First-principles data

| formula | symmetry | system | theory | remark | result |
|---|---|---|---|---|---|
| Sc6TeO12 | R-3 | interstitial O | r2SCAN with HSE06 band edges | - | unpaired electrons (charge +2) 0.00; unpaired electrons (charge +1) 1; unpaired electrons (charge 0) 0.00; unpaired electrons (charge -2) 0.00 |
| Cu<sub>2</sub>SiTe<sub>3</sub> | Cc | V<sub>Si</sub> | r2SCAN+rVV10 with HSE06 band edges | - | unpaired electrons (charge -2) 2 |
| ZrSi2O6 | C2/c | Zr on Si's site | r2SCAN with HSE06 band edges | - | unpaired electrons (charge +3) 1; unpaired electrons (charge +2) 0.00; unpaired electrons (charge +1) 1; unpaired electrons (charge 0) 0.00; unpaired electrons (charge -1) 1 |
| magnesium tantalum oxide (MgTa<sub>2</sub>O<sub>6</sub>) | Pbcn | Co<sub>Mg</sub> | r2SCAN with HSE06 band edges | further charges may be stable | unpaired electrons (charge +3) 2; unpaired electrons (charge +2) 1; unpaired electrons (charge 0) 3; unpaired electrons (charge -1) 2 |
| SrLaSbTe | R3m | La vacancy | r2SCAN+rVV10 with HSE06 band edges | further charges may be stable | unpaired electrons (charge +2) 1; unpaired electrons (charge +1) 0.00; unpaired electrons (charge -3) 0.00 |
| AuAsOS | P2<sub>1</sub> | Se<sub>As</sub>, at (0.45, 0.39, 0.7), Wyckoff 2a | r2SCAN with HSE06 band edges | - | unpaired electrons (charge +1) 0.00; unpaired electrons (charge 0) 1; unpaired electrons (charge -1) 0.00 |
| barium yttrium oxide (Ba<sub>2</sub>Y<sub>2</sub>O<sub>5</sub>) | C2/m | Ba<sub>i</sub> | r2SCAN with HSE06 band edges | further charges may be stable | unpaired electrons (charge +2) 0.00; unpaired electrons (charge +1) 1 |
| ternary skutterudite Rh2Ge3Se3 | R-3 | Ge vacancy, site 18f at 0.01 0.17 0.84 | r2SCAN with HSE06 band edges | further charges may be stable | unpaired electrons (charge 0) 0.00; unpaired electrons (charge -1) 1; unpaired electrons (charge -2) 2 |